Simulation summary

W(110) (clean surface), reaction MoCl5 → MoCl4* + Cl* at a full inhibitor layer of 1-hexene (bound by BuCHCH2 → C6H11* + ½ H2; 3.4 per nm²), less one molecule per cell,, 1.48 nm² cell; r²SCAN+rVV10 (remark: an unconfirmed saddle; the inhibitors move aside, over an unknown barrier); length of the reacting Mo–Cl bond in the transition-state structure 3.58 Å; length of the reacting Mo–W bond in the transition-state structure 3.01 Å; length of the reacting Cl–W bond in the transition-state structure 2.90 Å
Cu(111) (clean surface), reaction MoCl5 → MoCl4* + Cl* at a full inhibitor layer of 3-hexyne (bound by hexyne → C6H9* + ½ H2; 2.7 per nm²), less one molecule per cell,, 1.48 nm² cell; r²SCAN+rVV10 (remark: an unconfirmed saddle; the inhibitors move aside, over an unknown barrier); length of the reacting Mo–Cl bond in the transition-state structure 3.11 Å; length of the reacting Cl–Cu bond in the transition-state structure 2.52 Å
Mo(110) (clean surface), reaction MoCl5 → MoCl4* + Cl* at a full inhibitor layer of 1,3-dimethylimidazol-2-ylidene (bound by IMe → C5H7N2* + ½ H2; 2.6 per nm²), less one molecule per cell,, 1.54 nm² cell; r²SCAN+rVV10; d_short(Mo-Cl) of the reacting pairs at the TS 2.48 Å; reacting Mo-Cl distance at the transition state (longer of two) 3.03 Å; interatomic distance of the reacting Mo–Mo pair in the TS geometry 2.66 Å
bare TiN(100), reaction MoO2Cl2 → MoO2Cl* + Cl* at a full inhibitor layer of 3-hexyne (bound by hexyne → C6H9* + ½ H2; 2.8 per nm²), less one molecule per cell,, 1.78 nm² cell; r²SCAN+rVV10; length of the reacting Mo–Cl bond in the transition-state structure 3.43 Å; length of the reacting Cl–Ti bond in the transition-state structure 2.90 Å
Ru(0001) (clean surface), reaction MoCl5 → MoCl4* + Cl* at a full inhibitor layer of (dimethylamino)trimethylsilane (bound by SiMe3(NMe2) → SiC5H14N* + ½ H2; 1.9 per nm²), 1.57 nm² cell; r²SCAN+rVV10 (remark: the inhibitors move aside, over an unknown barrier); length of the reacting Mo–Cl bond in the transition-state structure 3.04 Å; length of the reacting Cl–Ru bond in the transition-state structure 2.49 Å
Co(0001) (clean surface), reaction MoCl5 → MoCl4* + Cl* at a full inhibitor layer of aniline (bound by aniline → C6H6N* + ½ H2; 2.0 per nm²), less one molecule per cell,, 1.47 nm² cell; r²SCAN+rVV10 (remark: an unconfirmed saddle); length of the reacting Mo–Cl bond in the transition-state structure 3.26 Å; length of the reacting Cl–Co bond in the transition-state structure 2.42 Å
clean C54-TiSi2(001), reaction MoCl5 → MoCl4* + Cl* at a full inhibitor layer of acetic acid (bound by AcOH → C2H3O2* + H*; 3.2 per nm²), 1.57 nm² cell; r²SCAN+rVV10 (remark: an unconfirmed saddle; the slab has a lower form); length of the reacting Mo–Cl bond in the transition-state structure 2.96 Å; length of the reacting Mo–Si bond in the transition-state structure 2.85 Å; length of the reacting Cl–Ti bond in the transition-state structure 2.57 Å
Pt(111) (clean surface), reaction MoO2Cl2 → MoO2Cl* + Cl* at a full inhibitor layer of ethanol (bound by EtOH → C2H5O* + ½ H2; 4.2 per nm²), 1.67 nm² cell; r²SCAN+rVV10 (remark: the inhibitors move aside, over an unknown barrier; the reference layer relaxed to a lower form); length of the reacting Mo–Cl bond in the transition-state structure 3.17 Å; length of the reacting Mo–Pt bond in the transition-state structure 2.58 Å; length of the reacting Cl–Pt bond in the transition-state structure 2.71 Å